CdLa₂BaS₅ (No. 140) was studied in PET-OMat-S (machine-learned potential), where its formation energy from the elements equals -1.8 eV per atom.
Within HSE06 hybrid DFT, CaAg2Se2 (P-3m1) (remark: doubtful: it includes the strain energy of another functional's geometry) is found to have a formation energy from the elements of -1.0 eV per atom.
Within r2SCAN meta-GGA, CrPt4RhP (P4/mmm) is found to have a formation energy from the elements of -0.4 eV per atom.
Within WC, CuLa₂P₂O (No. 12) (remark: doubtful: it includes the strain energy of another functional's geometry) is found to have a formation energy from the elements of -1.8 eV per atom.
Within DFT (PBEsol), Ag₄ScCa₂Ge₃ (No. 115) is found to have a formation energy from the elements of -0.4 eV per atom.
AlCoCa₂O₆ (No. 12) was studied in DFT (PBEsol), where its formation energy from the elements equals -2.3 eV per atom.
Pt₆Ti₂B (No. 225) was studied in BEEF-vdW, where its formation energy from the elements equals -0.6 eV per atom.
Sn₃Bi₂As₆ (No. 160) was studied in DFT (PBEsol), where its formation energy from the elements equals 0.0 eV per atom.
Within DFT (PBEsol), inverse perovskite SrLiH₃ (No. 221) is found to have a formation energy from the elements of -0.6 eV per atom.
ZnMn₂Hf₂ (No. 71) was studied in SevenNet-l3i5 (machine-learned potential) (remark: doubtful: it relaxed to a cell whose proportions differ from the given one's by over 8%), where its formation energy from the elements equals -0.1 eV per atom.
MgSr₂Cl₆ (No. 12) was studied in PET-MAD-S 1.6+D3(BJ) (machine-learned potential), where its formation energy from the elements equals -2.6 eV per atom.
Within rVV10, FeNi₃ (No. 139) (remark: doubtful: it includes the strain energy of another functional's geometry) is found to have a formation energy from the elements of 0.0 eV per atom.
Within DFT (PBEsol), ZnCo₃Hf₂ (No. 164) is found to have a formation energy from the elements of -0.4 eV per atom.
Pt₃BaB (No. 99) was studied in DFT (PBEsol), where its formation energy from the elements equals -0.5 eV per atom.
Within r2SCAN meta-GGA, Ta2VRu3 (P63/mmc) is found to have a formation energy from the elements of -0.3 eV per atom.
Ti4PdPtNi2Si4 (Pm) was studied in TPSS (remark: doubtful: it includes the strain energy of another functional's geometry), where its formation energy from the elements equals -0.7 eV per atom.
Sr₂Se₃ (No. 2) was studied in PET-OMAD-S (machine-learned potential), where its formation energy from the elements equals -1.6 eV per atom.
Within DFT-LDA, TaMo₂WSe₈ (No. 156) (remark: doubtful: it includes the strain energy of another functional's geometry) is found to have a formation energy from the elements of -0.7 eV per atom.
Ta3Pt5 (Cmmm) was studied in r2SCAN meta-GGA, where its formation energy from the elements equals -0.6 eV per atom.
FeV₄Se₄ (No. 87) was studied in r2SCAN meta-GGA (remark: doubtful), where its formation energy from the elements equals -0.7 eV per atom.
Within PET-OMat-S (machine-learned potential), CoSbS₃ (No. 12) (remark: doubtful: it includes the strain energy of another functional's geometry) is found to have a formation energy from the elements of -0.1 eV per atom.
Within DFT-LDA, PtRe₃S₄Te₄ (No. 160) (remark: doubtful: it includes the strain energy of another functional's geometry) is found to have a formation energy from the elements of -0.4 eV per atom.
Bi₂K₂RbCs₃ (No. 156) was studied in PBEsol+D3(BJ) (remark: doubtful: it includes the strain energy of another functional's geometry), where its formation energy from the elements equals -0.4 eV per atom.
Within DFT (PBEsol), MgGaInSe2STe (P1) is found to have a formation energy from the elements of -0.7 eV per atom.
Within r2SCAN meta-GGA, SnAu₂U (No. 166) (remark: doubtful: it includes the strain energy of another functional's geometry) is found to have a formation energy from the elements of -0.4 eV per atom.
Within r2SCAN meta-GGA, Al₂SrO₄ (No. 40) is found to have a formation energy from the elements of -3.4 eV per atom. As measured, Al2SrO4 (P21) has a formation enthalpy of -554.98 kcal/mol (298 K).
Sn₄Ni₅Co₃ (No. 156) was studied in revTPSS (remark: doubtful: it includes the strain energy of another functional's geometry), where its formation energy from the elements equals -0.1 eV per atom.
Within AM05, Zn₃Cd₂S₂Se₃ (No. 44) is found to have a formation energy from the elements of -0.6 eV per atom.
Within PET-OMAD-S (machine-learned potential), SnCdSTe (No. 10) is found to have a formation energy from the elements of -0.4 eV per atom.
Within WC, Bi₂ScNaO₆ (No. 146) is found to have a formation energy from the elements of -1.8 eV per atom.
Within SevenNet-l3i5 (machine-learned potential), Zr3PtS4Te4 (P2/m) (remark: doubtful: it includes the strain energy of another functional's geometry) is found to have a formation energy from the elements of -0.9 eV per atom.
Within DFT (PBEsol), SiCoGe (No. 62) is found to have a formation energy from the elements of -0.2 eV per atom.